Computed values

## Ti4As3 (space group I-43d)
r²SCAN results
adsorption energy of H less that of CO by r2SCAN: 1.60 eV